Simulation summary

compound, system, functional, isotropic ¹³C hyperfine coupling constant [MHz], dipolar ¹³C hyperfine coupling constant T (A∥ = a_iso + 2T) [MHz], net spin within the atom's Voronoi cell [electrons], site-projected net spin of s character (PAW sphere) [electrons], spin-up minus spin-down p occupation in the atom's PAW sphere [electrons]
diamond (carbon), "In(C) defect, charge +1, spin 1, about C3v symmetry, nucleus: C with 3 C at 1.48 to 1.50 Å and 1 In at 1.93 Å, with the most spin, mean of 3 alike", HSE06, 21.9, 21.1, 0.346, 0.014, 0.232